Computed values

With Boltzmann transport with scattering in proportion to the density of states (r²SCAN's bands fitted to HSE06's, with spin-orbit coupling), we obtain for Bi₄SnTe₇ in P3̄m1 (temperature: 600, bands: hse06, doping: 20) a Seebeck coefficient with 10²⁰ electrons per cm³ at 600 K, with scattering in proportion to the density of states of -102 μV/K and a Seebeck coefficient with 10²⁰ holes per cm³ at 600 K, with scattering in proportion to the density of states of 56 μV/K.
With Boltzmann transport with scattering in proportion to the density of states (r²SCAN's bands fitted to HSE06's, with spin-orbit coupling), we obtain for ordered PbTe₀.₅S₀.₅ in R3̄m (temperature: 600, bands: hse06, doping: 20) a Seebeck coefficient with 10²⁰ electrons per cm³ at 600 K, with scattering in proportion to the density of states of -26 μV/K and a Seebeck coefficient with 10²⁰ holes per cm³ at 600 K, with scattering in proportion to the density of states of 7 μV/K.
Calculations on Bi₂SnTe₄ in R3̄m (temperature: 600, bands: hse06, doping: 20) with Boltzmann transport with scattering in proportion to the density of states (r²SCAN's bands fitted to HSE06's, with spin-orbit coupling) yield a Seebeck coefficient with 10²⁰ electrons per cm³ at 600 K, with scattering in proportion to the density of states of -28 μV/K and a Seebeck coefficient with 10²⁰ holes per cm³ at 600 K, with scattering in proportion to the density of states of 15 μV/K.
Calculations on ordered Cd₀.₅Zn₀.₅GeP₂ in I4̄ (temperature: 600, bands: hse06, doping: 20) with Boltzmann transport with scattering in proportion to the density of states (r²SCAN's bands fitted to HSE06's, with spin-orbit coupling) yield a Seebeck coefficient with 10²⁰ electrons per cm³ at 600 K, with scattering in proportion to the density of states of -70 μV/K and a Seebeck coefficient with 10²⁰ holes per cm³ at 600 K, with scattering in proportion to the density of states of 146 μV/K.